DFT results

crystal	symmetry	system	method	result
Sc2Mg2CuAu2Zn	P-4m2	(100) surface, ending in ScMgCuAu over ScMgAuZn and, on the other side, ending in ScMgAuZn over ScMgCuAu	r2SCAN	mean specific surface energy 1.22 J/m²; half the trace of the mean surface stress tensor (tensile positive) 1.0 N/m
hexagonal Ni₄PrB(101̄0)	P6/mmm, no. 191	NiB-terminated, with 4 Ni beneath and, on the other side, Pr₂Ni₂-terminated, with NiB beneath	r2SCAN	mean specific surface energy 1.96 J/m²; half the trace of the mean surface stress tensor (tensile positive) 2.1 N/m
hexagonal Al₃Ga₂Ba₃(101̄1)	P6₃/mmc, no. 194	terminated by a half layer of Al, with Ba beneath	r2SCAN	mean specific surface energy 0.65 J/m²; half the trace of the mean surface stress tensor (tensile positive) 0.5 N/m
orthorhombic Al₃InSc₄(1 1 0)	Pmma, no. 51	Sc₂InAl-terminated, with Sc₂Al₂ beneath and, on the other side, Sc₂Al₂-terminated, with Sc₂InAl beneath	r2SCAN	mean specific surface energy 1.39 J/m²; half the trace of the mean surface stress tensor (tensile positive) 1.1 N/m
tetragonal NbN(1 0 3)	I4₁md, no. 109	Nb-terminated, with NbN beneath and, on the other side, N-terminated, with NbN beneath	r2SCAN	mean specific surface energy 2.95 J/m²; half the trace of the mean surface stress tensor (tensile positive) 4.4 N/m
FeIr7	Fm-3m	(100) surface, ending in 4 Ir over FeIr3 and, on the other side, ending in FeIr3 over 4 Ir	r2SCAN	mean specific surface energy 3.10 J/m²; half the trace of the mean surface stress tensor (tensile positive) 3.5 N/m
BaPt	P63/mmc	(10-11) surface, ending in Ba over Pt and, on the other side, ending in Pt over Ba	r2SCAN	mean specific surface energy 0.77 J/m²; half the trace of the mean surface stress tensor (tensile positive) 0.1 N/m
cubic MgBa₂SeO₆(1 0 0)	Fm3̄m, no. 225	MgSeO₄-terminated, with O beneath and, on the other side, O-terminated, with 2 Ba beneath	r2SCAN	mean specific surface energy 1.04 J/m²; energy of occupied surface states above the valence band maximum 0.75 eV; half the trace of the mean surface stress tensor (tensile positive) 1.7 N/m
tetragonal RuMo₂Ti₂(0 0 1)	I4/mmm, no. 139	Ti-terminated, with Ru beneath and, on the other side, Mo-terminated, with Mo beneath	r2SCAN	mean specific surface energy 2.93 J/m²; half the trace of the mean surface stress tensor (tensile positive) 1.8 N/m
tetragonal AlMnCu₂Se₄(1 1 0)	I4̄, no. 82	CuMnSe₂-terminated, with CuAlSe₂ beneath and, on the other side, CuAlSe₂-terminated, with CuMnSe₂ beneath	r2SCAN	mean specific surface energy 0.49 J/m²; half the trace of the mean surface stress tensor (tensile positive) 0.2 N/m
stannite InZn₂CuS₄(1 1 0)	-	CuInS₂-terminated, with S beneath and, on the other side, S-terminated, with 2 Zn beneath	r2SCAN	mean specific surface energy 0.54 J/m²; energy of occupied surface states above the valence band maximum 0.14 eV; half the trace of the mean surface stress tensor (tensile positive) 0.1 N/m
Ca2ZnSbN	P4/mmm	(100) surface, ending in CaZnN over CaSb and, on the other side, ending in CaSb over CaZnN	r2SCAN	mean specific surface energy 0.81 J/m²; half the trace of the mean surface stress tensor (tensile positive) 1.3 N/m